{"formula": "4H-SiC", "sg": "P63mc", "case": "Pb on C's site, 4H polytype, hexagonal (h) C site, neutral", "xc": "PBEsol (partly with r2SCAN force constants) + T-matrix", "remark": "not checked against measurements; from a small supercell, whose images affect the defect strongly", "ν_res, lowest resonant scattering frequency of phonons, sharp or broad, from phase shifts [THz]": 2.8}